Computed values

Calculations on Mo6RuAl (Pm-3) with GGA-PBEsol yield a cell volume per atom of 15.0 Å³ per atom.
With GGA-PBEsol, we obtain for Mg2PdNi (P4/mmm) a cell volume per atom of 14.6 Å³ per atom.
With r²SCAN, we obtain for RbAg2AuS2 (C2/m) (-1.6% biaxial strain in the (010) plane) a cell volume per atom of 27.8 Å³ per atom.
With rigid-ion Morse (force field), we obtain for orthorhombic Ge1 O4 Ti1 (Cmmm) a cell volume per atom of 9.9 Å³ per atom.